First-principles data

| formula | method | remark | result | experiment |
|---|---|---|---|---|
| MgY on BeTe(001) | r²SCAN with HSE06 band edges | this method failed its lab check | n-type SBH 0.79 eV; p-type SBH 1.62 eV | - |
| HfSSe/ZrSSe van der Waals heterostructure | r²SCAN+rVV10 | - | interlayer binding energy per unit area 13.90 meV Å⁻²; van der Waals gap 3.425 Å; interface dipole Δ -0.025 eV | - |
| film of orthorhombic Pt3Ge2(101) on anti-ThCr2Si2-type Gd2BiO2(101) | r²SCAN+rVV10 | - | work of separation (WoS) 1.42 J m⁻²; d_min (film–substrate) 1.85 Å; Φ(Pt3Ge2) − Φ(Gd2BiO2) 2.89 eV | - |
| film of cubic ZrB12(100) on TiO2(112) [I41/amd] | r²SCAN+rVV10 | this method failed a lab check: work of separation | work of separation (WoS) 1.65 J m⁻² | - |
| La3S4 in contact with β-Ga2O3(100) | r²SCAN | - | interface energy -0.66 J m⁻² | - |
| film of rhombohedral RbHoO2(0001) on cubic SiC2N4(110) | r²SCAN+rVV10 | - | work of separation (WoS) 0.23 J m⁻²; d_min (film–substrate) 2.95 Å; interface dipole Δ -4.42 eV | - |
| HfZn2 on GaP(001) | r²SCAN | - | interface energy 0.22 J m⁻² | - |
| HfPt3 in contact with GaAs(001) | r²SCAN | - | interface energy 1.19 J m⁻² | - |
| Im-3m W(111) on I4/mmm Ba4Sb2O(001) | r²SCAN+rVV10 | this method failed a lab check: work of separation | work of separation (WoS) 1.40 J m⁻² | - |
| film of monoclinic AlGa3N4(010) [wurtzite (11-20)] on rhombohedral YOF(0001) | r²SCAN+rVV10 | - | work of separation (WoS) 0.71 J m⁻²; d_min (film–substrate) 1.75 Å; interface dipole Δ 1.14 eV | - |
| Cu(001)–Al2O3(0001) (corundum structure) interface | r²SCAN+rVV10 with HSE06 band edges | - | n-type SBH 4.88 eV | Cu on Al2O3 (amorphous): Schottky barrier for electrons = 3.6 eV (ALD film on (100) Si, not crystallized, internal photoemission) |
| Ru2Si in contact with Si(001), with segregated Bi | r²SCAN | - | interface energy 0.21 J m⁻² | - |
| film of tetragonal TiAl3(101) on rhombohedral RbDyO2(10-14) | r²SCAN+rVV10 | this method failed a lab check: work of separation | work of separation (WoS) 1.16 J m⁻² | - |
| P21/c Sr2B2O5(101) on P42/mnm GeO2(100) | r²SCAN+rVV10 | - | work of separation (WoS) 0.36 J m⁻²; d_min (film–substrate) 2.73 Å; interface dipole Δ -2.12 eV | - |
| amorphous Al0.9Ba0.1O1.05N0.26/GaN interface | r²SCAN with hybrid band edges | a learned potential made the glass | valence band discontinuity (hole barrier) -0.152 eV | - |
| film of hexagonal Pm(0001) on orthorhombic Ca3GeO(121) | r²SCAN+rVV10 | - | d_min (film–substrate) 2.48 Å; interface dipole Δ 1.67 eV | - |
| triclinic CaGe2O5(010)/cubic K2Pt(111) junction | r²SCAN+rVV10 with HSE06 band edges | - | valence band offset (CaGe2O5 relative to K2Pt) -3.81 eV; conduction band offset (CaGe2O5 relative to K2Pt) -0.97 eV | - |
| cubic PrH2(110) contact on orthorhombic Sr2Ta2O7(010) | r²SCAN+rVV10 with HSE06 band edges | this method failed a lab check: a barrier's change between two metals on one substrate; 4f levels left out | n-type SBH 0.11 eV; p-type SBH 4.25 eV | - |
| monolayer WSSe (S side down) on VS2 | r²SCAN+rVV10 | - | ideal work of separation (unrelaxed) 0.343 J m⁻²; equilibrium interlayer distance d_eq 3.144 Å; contact work function 5.686 eV; shift of the vacuum level caused by the 2D overlayer -0.933 eV | - |
| InxGa1−xN (x = 0.0625)–In0.1875Al0.125Ga0.6875N heterointerface, (0001) orientation, at the in-plane lattice constant of GaN | HSE06 + spin-orbit coupling | this method failed a lab check: barrier for holes | valence band offset (In0.0625Ga0.9375N relative to In0.1875Al0.125Ga0.6875N) -0.031 eV | - |
| Re on O-terminated diamond(110) | r²SCAN | - | interface energy 0.86 J m⁻² | - |
| YIn in contact with F-terminated diamond(110) | r²SCAN with HSE06 band edges | this method failed its lab check | n-type SBH 1.94 eV; p-type SBH 3.35 eV | - |
| film of tetragonal Zr3GeO8(101) on 1L-WSe2 | r²SCAN+rVV10 | this method missed its lab check | static dielectric constant κ of the film's parent bulk crystal perpendicular to the interface 24.4; bulk high-frequency dielectric constant of the film material along the film normal 4.86 | - |
| Sc(0001)–ReB2(10−10) (rhenium diboride structure) interface | r²SCAN+rVV10 | this method failed its lab check | interfacial cleavage energy 5.01 J m⁻²; work of adhesion (lesser of the work of separation and twice the metal surface energy) 3.00 J m⁻²; contact angle θ 0 degrees | - |
| amorphous Si0.5Y0.5O1.27N0.32/GaN interface | r²SCAN with hybrid band edges | a learned potential made the glass | valence band discontinuity (hole barrier) 0.386 eV | - |
| Zn in contact with InAlAs2(001) | r²SCAN | - | interface energy 0.52 J m⁻² | - |
| P4/nmm TaMoN(001) on P-3m1 TiS2(0001) | r²SCAN+rVV10 | this method failed a lab check: work of separation | work of separation (WoS) 1.72 J m⁻² | - |
| film of CuAu-type NbIr(110) on body-centered cubic Mo(110) | r²SCAN+rVV10 | - | work of separation (WoS) 5.54 J m⁻²; d_min (film–substrate) 2.56 Å; Φ(NbIr) − Φ(Mo) -0.05 eV | - |
| film of cubic GaAs(110) on orthorhombic Na2S5(110) | r²SCAN+rVV10 | - | work of separation (WoS) 0.46 J m⁻²; d_min (film–substrate) 2.22 Å; interface dipole Δ 1.12 eV | - |
| film of D0a Cu3Al(001) on orthorhombic SrCaSn(001) | r²SCAN+rVV10 | this method failed a lab check: work of separation | work of separation (WoS) 1.65 J m⁻² | - |
| RhGe in contact with InP(001) | r²SCAN | - | interface energy 0.76 J m⁻² | - |
| hexagonal Pd2Ge(10-10) contact on tetragonal CuAlS2(101) | r²SCAN+rVV10 with HSE06 band edges | this method failed a lab check: a barrier's change between two metals on one substrate | n-type SBH 1.93 eV; p-type SBH 1.21 eV | - |